First-principles data

Compound & Symmetry & System & Theory & Remark & Result \\
\hline
intermetallic NbW & P4/nmm & - & r²SCAN & - & cell parameter a 3.214 Å; unit cell dimension c 6.507 Å \\
ordered ZnS₀.₂₅Se₀.₅Te₀.₂₅ & Amm2 & Al at the Zn position (next to 2 Se and 2 Te), substitution level 1/16 & PBEsol & - & substitution energy 0.72 eV \\
Nb₂Sn₃S₇Se₃ & Cm & two-dimensional crystal, 2-layer & HISS & doubtful: this k-mesh is coarse for a metal & EA 5.48 eV \\
MgPb2SnSe2S2 & P21/m & - & AM05 & - & electron band mass 0.24 m_e \\
yttrium tin sulfide Y₅SnS₄ & I4/m & (110) face, 12.5 Å thick film & HSE12s & - & average DOS within approximately ±0.2 eV of the Fermi level 0.380 states/eV per atom \\
ordered In₀.₂₅Al₀.₇₅P₀.₇₅As₀.₂₅ & Cm & neutral As vacancy, 48-atom simulation cell, with respect to the elemental phases & LDA & doubtful: it includes the strain energy of another functional's geometry & energy of formation 4.49 eV \\
AuGaTe2 & P1 & neutral Te vacancy (site 4 of 4), 32-atom cell, from the pure elements & rVV10 & - & energy of formation 1.06 eV \\
intermetallic Hf₅IrNi₂ & Fmmm & neutral B interstitial, supercell size: 32 atoms & PBEsol & - & average DOS within approximately ±0.4 eV of the Fermi level 0.913 states/eV per atom \\